Simulation summary

Task: estimate the r2SCAN result for Ca<sub>4</sub>Ni<sub>3</sub>Zn (Pmm2, #25).
Answer: states at the Fermi level 0.60 per eV per atom

Q: What does r2SCAN give for Y<sub>4</sub>RuRh<sub>2</sub> (I4/mmm, #139)?
A: The colour CIELAB (L*) is 73, the colour CIELAB (a*) is 3, the colour CIELAB (b*) is -2 and the colour CIELAB (C*) is 3.